Simulation summary

Q: What does rev-vdW-DF2 give for PtP2SnSe6 in C2 (+0.5% uniaxial strain along [001])?
A: The longest distance from Sn to its first shell of neighbours is 3.270 Å and the mean transverse strain is -0.068 %.

Task: estimate the MACE-MPA-0 (machine-learned potential) result for Fe4Co3Ni in P4/mmm.
Answer: formation energy -0.02 eV per atom

Task: estimate the PET-OMat-S+D3(BJ) (machine-learned potential) result for rhombohedral barium metatitanate (under biaxial strain of +2.4% in the (0001) plane, other dimensions fixed).
Answer: lowest optical phonon at the zone centre (negative if imaginary) 139.9 cm⁻¹

Task: estimate the PET-OMAD-S (machine-learned potential) result for tetragonal Nb2CN in P4/mmm, no. 123 (under biaxial strain of +1% in the (001) plane, other dimensions fixed).
Answer: energy relative to the unstrained cell 4.677 meV/atom and mean in-plane stress, positive in tension 6.576 GPa

Q: What does DFT (PBE) give for Er4NiGe in P4/mcc?
A: The lattice constant a is 6.877 Å and the lattice constant c is 6.150 Å.

Q: What does DFT (PBE) give for orthorhombic Ta2O5 (ditantalum pentoxide) in Pbam, no. 55?
A: The lowest optical phonon at the zone centre (negative if imaginary) is 51.42 cm⁻¹, the mean electronic relative permittivity is 3.921 and the long-wavelength refractive index (mean over directions) is 1.980.
Experimentally, Ta2O5 (phase not stated) has an electronic permittivity of 4.84 (from refractive index squared) and a refractive index of 2.28 (at 400 nm).

Q: What does HSEsol give for monoclinic SnMoS2Se2 in Cm, no. 8?
A: The computed band gap is 0.00 eV.

Q: What does DFT (PBE) give for Y3Fe2Si3 in Cmcm?
A: The magnetic moment is 0.00 μB per atom.